cubic MgZrRuIr (space group F4̄3m, No. 216) by r2SCAN => electronic density of states at the Fermi level N(EF) 0.60 per eV per atom
tetragonal La₂PdPt₃Si₄ (space group P4̄m2, No. 115) by r2SCAN => shear modulus 60.5 GPa, Young's modulus of elasticity 160 GPa, Poisson's ratio ν 0.32, ρ 9.82 g/cc, bulk modulus 148 GPa, universal anisotropy index A^U 0.58
Ca4Ag3Au (space group P4/mmm) by r2SCAN => reflectance at a wavelength of 450 nm 50 %, reflectance at a wavelength of 550 nm 61 %, reflectance at a wavelength of 633 nm 67 %, reflectance at a wavelength of 650 nm 65 %
orthorhombic Ca₂LaPt₃ (space group Cmmm, No. 65) by r2SCAN => real part of the relative permittivity at 633 nm -5.9, imaginary part of the relative permittivity at 633 nm 20
cubic Ru₂ZnSb (space group Fm3̄m, No. 225) by r2SCAN => N_4d(EF) of Ru in states/(eV·Ru atom) 0.43, N_3d(EF) of Zn in states/(eV·Zn atom) 0.017, N_5s(EF) of Sb in states/(eV·Sb atom) 0.043, N_5p(EF) of Sb in states/(eV·Sb atom) 0.11
monoclinic K₃YBi₂S₆ (space group C2/m, No. 12) by r²SCAN+rVV10 => distance to the convex hull 0.0 meV per atom, cohesive energy of the solid 3.93 eV/atom, ρ 4.28 g/cc, ΔEf with SOC -1.312 eV/atom
rhombohedral La₂YbSnO₆ (space group R3̄, No. 148) by r2SCAN => density-of-states mass of conduction electrons 0.49 mₑ, NC (300 K) 8.7e+18 cm^-3, splitting between the lowest and second-lowest conduction bands 0.37 eV, VB1–VB2 splitting 0.02 eV
orthorhombic MgSn (space group Amm2, No. 38) by r2SCAN => ħω_p (intraband, unscreened) 7.71 eV, smallest principal Drude plasma energy ħω_p 6.89 eV, position of the lowest plasmon resonance 12.84 eV, −ε′/ε″ (633 nm) 1.6, solar energy absorption of an opaque layer 18 %, luminous transmittance of a 10 nm thick film 19 %